Simulation summary

[r²SCAN] ZrCo2Zn [P4/mmm], Cd_Zn, 1-in-8 replacement: lattice parameter along the a axis = 4.053 Å, length of lattice vector c = 3.292 Å, avg. dopant–NN distance (12 neighbors) = 2.748 Å, ΔV_atom/V_atom = 1.343 %
[PBEsol] ordered Mg0.5Cd0.5Te [Cm]: electron effective mass = 0.12 m_e
[MACE-MPA-0 (machine-learned potential)] MnPt4PdAs [P4/mmm], Mo_Mn, 1-in-4 replacement: substitutional energy = 0.67 eV
[BEEF-vdW] AlB2 [P6/mmm], Hf_Al, 1-in-18 replacement: mean density of states in a window of roughly ±0.4 eV centred on E_F = 0.115 states/eV per atom
[r²SCAN] Ti5AuIn4 [P4/mmm]: formation energy from the elements = -0.29 eV/atom
[rVV10] Np2Se5 (001) surface [P42/nmc], 10.3 Å thick layer: mean density of states in a window of roughly ±0.2 eV centred on E_F = 1.089 states/eV per atom, DOS spin polarization near E_F = 88.60 %
[PBEsol+DMFT] Ba2Ir3RhGa10 [Cm]: largest screened d-shell local moment in the paramagnetic phase = 0.031 μ_B, largest unscreened (instantaneous) d-shell local moment = 1.133 μ_B, mass enhancement factor = 1.008
[HSE06] NbAuAl2 [P4/mmm]: mean density of states in a window of roughly ±0.4 eV centred on E_F = 0.247 states/eV per atom
[r²SCAN] ScPdGa, thin film exposing the (001) face, ca. 8 Å thick, outermost gallium exchanged for silicon: theoretical VBM–CBM gap = 0.00 eV
[r²SCAN] Al8As3PSb4 [C2]: hole effective mass (harmonic mean over directions) = 0.281 m_e, Al2AsSb–Al2PSb mixing energy (I-42d endmembers as reference) = 1.340 meV atom⁻¹
[PBEsol] MnFe3 [P63/mmc], (0001) surface, 9.7 Å film (remark: doubtful): work function = 5.25 eV
[r²SCAN] Li2SrSiO4 [I-42m], Vac_Li⁰, 32-atom host supercell, chemical potentials taken from the elemental phases: formation energy = 4.83 eV
[HSE06] Ge2SeTe [Pmc21], sheet, 1 layer: CBM depth below vacuum = 3.24 eV
[N12] Ga7AlN5P3 [Pm], As_N (site 1 of 5), 1-in-10 replacement (remark: doubtful: it includes the strain energy of another functional's geometry): substitutional energy = 0.74 eV
[MACE-MPA-0 (machine-learned potential)] Hf3Pt2NiAl3 (10-10) surface [P-62m], 18.3 Å thick layer: surface energy = 1.88 J m⁻²
[r²SCAN] Zr2Ta2MoC5 [C2/m]: lattice parameter along the a axis = 5.552 Å, lattice parameter b = 3.206 Å, length of lattice vector c = 13.18 Å